formula; space group; system; method; computed band gap [eV]
IrLiSi; Pnma, orthorhombic; -; r2SCAN; 0.0
BeCN2; I-42d, tetragonal; start: r²SCAN; GW (G₀W₀@r2SCAN); 7.2
CdMg2CaS4; Pmn2_1, orthorhombic; -; HSE06; 3.9
AuCsCl3; P-1, triclinic; -; HSE06; 1.0
Co2OCl2; Fddd; -; r2SCAN; 1.2
FeS2O7; C2; -; r2SCAN+U; 3.5
CuRu2Mn6; I4/mmm, tetragonal; -; r2SCAN; 0.0
Li2B2Se5; Cmcm, orthorhombic; -; PBE; 1.7
GdSbTe; P4/nmm; -; r2SCAN+rVV10; 0.0
Ra2FeTiO6; R-3m; -; r2SCAN; 1.5
CsInBr3; P-3m1; -; HSE06; 2.3
Cr2Lu2O7; P4_12_12, tetragonal; -; r2SCAN+U; 1.5